freestanding HfO2 membrane with (001) faces and 6 cation layers, derived from the polar oIII polymorph (Pca2_1), 1×2 slab, polar c axis, OH⁻ and H⁺ adsorbed on the positive and negative faces respectively (2 each), 2 Nd-for-Hf substitution and 1 O vacancy, counts per 52 Å² cell, dopants mid-slab
functional: r2SCAN+rVV10
remark: not checked against measurements; the doped film is only metastable
mean effective coordination number of Nd: 6.0
mean bond length of Nd: 2.338 Å
mean Bader charge of Nd: 2.13 e
shortest distance from Nd to Nd: 3.50 Å
shortest distance from Nd to O vacancy: 1.83 Å
mean change in the bond vectors far from the dopants: 0.15 Å